Computed values

We ran r²SCAN on trigonal CsK2F3 (cesium potassium fluoride) (P-3m1) and found that its c33 is 44.69 GPa, its c44 is 20.97 GPa, its Hill-averaged Poisson ratio is 0.288, its vL (polycrystal) is 3.891 km s⁻¹, its transverse elastic wave velocity in the polycrystal is 2.121 km s⁻¹ and its Debye temperature from elastic constants is 253.8 K.

When tetragonal ZnLuAlSe4 (zinc lutetium aluminum selenide) (I-4) is calculated with GGA-PBEsol, the c33 is 22.15 GPa, the c44 is 19.20 GPa, the Hill-averaged Poisson ratio is 0.350, the vL (polycrystal) is 2.517 km s⁻¹, the transverse elastic wave velocity in the polycrystal is 1.208 km s⁻¹ and the Debye temperature from elastic constants is 135.9 K.

We ran GGA-PBEsol on HfTa2N (P4/nmm) and found that its c33 is 360.5 GPa, its c44 is 86.97 GPa, its Hill-averaged Poisson ratio is 0.340, its vL (polycrystal) is 4.657 km s⁻¹, its transverse elastic wave velocity in the polycrystal is 2.294 km s⁻¹ and its Debye temperature from elastic constants is 312.2 K.

We ran HSEsol on tetragonal V2NbIr3 intermetallic (P4/mmm) and found that its c33 is 503.5 GPa, its c44 is 166.2 GPa, its Hill-averaged Poisson ratio is 0.317, its vL (polycrystal) is 5.672 km s⁻¹, its transverse elastic wave velocity in the polycrystal is 2.938 km s⁻¹ and its Debye temperature from elastic constants is 407.3 K.

We ran GGA-PBEsol on tetragonal TaPt6Ga intermetallic (P4/mmm) and found that its c33 is 358.9 GPa, its c44 is 112.2 GPa, its Hill-averaged Poisson ratio is 0.331, its vL (polycrystal) is 4.496 km s⁻¹, its transverse elastic wave velocity in the polycrystal is 2.259 km s⁻¹ and its Debye temperature from elastic constants is 305.0 K.

We ran r²SCAN on tetragonal HfVSb (hafnium vanadium antimonide) (I4/mmm) and found that its c33 is 254.2 GPa, its c44 is 37.13 GPa, its Hill-averaged Poisson ratio is 0.338, its vL (polycrystal) is 4.389 km s⁻¹, its transverse elastic wave velocity in the polycrystal is 2.171 km s⁻¹ and its Debye temperature from elastic constants is 271.0 K.

We ran GGA-PBEsol on trigonal ordered Hf1.5Zr0.5CTe (P3m1) and found that its c33 is 291.7 GPa, its c44 is 124.5 GPa, its Hill-averaged Poisson ratio is 0.221, its vL (polycrystal) is 5.191 km s⁻¹, its transverse elastic wave velocity in the polycrystal is 3.106 km s⁻¹ and its Debye temperature from elastic constants is 396.4 K.

We ran DFT-LDA on tetragonal ZnIn2Se4 (zinc indium selenide) (P-42m) and found that its c33 is 64.81 GPa, its c44 is 32.11 GPa, its Hill-averaged Poisson ratio is 0.302, its vL (polycrystal) is 3.671 km s⁻¹, its transverse elastic wave velocity in the polycrystal is 1.956 km s⁻¹ and its Debye temperature from elastic constants is 220.8 K.

When rhombohedral KLuTe2 (potassium lutetium telluride) (R-3m) (lattice fixed to that of KGdTe2) is calculated with r²SCAN, the c33 is 41.35 GPa, the c44 is 17.12 GPa, the Hill-averaged Poisson ratio is 0.207, the vL (polycrystal) is 3.021 km s⁻¹, the transverse elastic wave velocity in the polycrystal is 1.836 km s⁻¹ and the Debye temperature from elastic constants is 182.3 K.

We ran GGA-PBEsol on tetragonal Rb2CaMgSb2 (rubidium calcium magnesium antimonide) (P-4m2) (lattice fixed to that of Rb2CaMgBi2) and found that its c33 is 22.44 GPa, its c44 is 8.27 GPa, its Hill-averaged Poisson ratio is 0.222, its vL (polycrystal) is 2.965 km s⁻¹, its transverse elastic wave velocity in the polycrystal is 1.772 km s⁻¹ and its Debye temperature from elastic constants is 173.5 K.

When RbYBiH (R3m) is calculated with GGA-PBEsol, the c33 is 25.71 GPa, the c44 is 6.16 GPa, the Hill-averaged Poisson ratio is 0.340, the vL (polycrystal) is 2.356 km s⁻¹, the transverse elastic wave velocity in the polycrystal is 1.161 km s⁻¹ and the Debye temperature from elastic constants is 117.5 K.

When trigonal PdSeTe (P-3m1) is calculated with r²SCAN+D3(BJ), the c33 is 74.25 GPa, the c44 is 11.48 GPa and the Hill-averaged Poisson ratio is 0.358.